Simulation summary

Crystal	Space group	Theory	Result
TlCd2Cl5	P-3m1	HSEsol	total magnetic moment per atom 0.00 Bohr magnetons per atom
PtSiS	Pca21	HSE06	computed electronic band gap 1.84 eV
PdBeP	P-62m	r²SCAN	total magnetic moment per atom 0.00 Bohr magnetons per atom
RbCr2F6	F222	r2SCAN+U	crystal density 3.18 g/cc